* Li$_2$CrF$_6$(100) surface (space group P4$_2$/mnm), film 4.6 angstroms in thickness: PBE+U electron affinity (EA) 7.53 eV
* KAlMo$_2$O$_8$(10-10) surface (space group P-3m1), film 9.7 angstroms in thickness: WC electron affinity (EA) 5.88 eV
* BaSrHgAs$_2$(11-20) surface (space group P3m1), film 9.2 angstroms in thickness: DFT-PBEsol electron affinity (EA) 3.05 eV
* InAlN$_2$(11-20) surface (space group R3m), film 9.9 angstroms in thickness: DFT-PBEsol electron affinity (EA) 4.36 eV
* tetragonal HfO$_2$(100) surface, film 8.9 angstroms in thickness: DFT-PBE electron affinity (EA) 1.79 eV [experimental value: HfO2 (phase not stated): electron affinity 2.7 eV]
* InGaSe$_2$ (space group Cm), atomically thin sheet, 2 ML: r2SCAN+D3(BJ) (remark: doubtful) electron affinity (EA) 4.31 eV
* MgCdZnO$_3$(11-20) surface (space group P3m1), film 6.3 angstroms in thickness: DFT-PBE electron affinity (EA) 4.20 eV
* R-Nb2O5 (space group C2/m), (110) surface, 7.3 Å film: LAK electron affinity (EA) 3.88 eV [experimental value: Nb2O5 (phase not stated): electron affinity 4.25 eV (from conduction band minimum versus vacuum)]
* MgHg$_2$S$_2$Se(11-20) surface (space group P3m1), film 4.3 angstroms in thickness: DFT-PBE electron affinity (EA) 3.78 eV
* Bi2Se3, sheet: PBE+D3 electron affinity (EA) 5.15 eV
* In$_4$AlN$_2$Sb$_3$(11-20) surface (space group R3m), film 6.2 angstroms in thickness: DFT-PBE electron affinity (EA) 4.52 eV
* FeAlF$_5$(100) surface (space group Immm), film 9.0 angstroms in thickness: DFT-PBEsol electron affinity (EA) 4.39 eV
* TeSe(100) surface (space group C2), film 22.3 angstroms in thickness: HSE06@PBE electron affinity (EA) 4.66 eV
* NbNO(110) surface (space group I4$_1$md), film 7.0 angstroms in thickness: DFT-PBEsol electron affinity (EA) 4.54 eV
* Sn$_3$S$_2$Se$_4$ (space group R3), atomically thin sheet, 1-layer: r2SCAN+rVV10 (remark: doubtful) electron affinity (EA) 5.29 eV
* Cs$_2$PtBr$_6$, (110) thin film, thickness ≈ 8 Å, indices referred to the ordered cell, F substituted for the outermost Br: DFT-PBE electron affinity (EA) 4.14 eV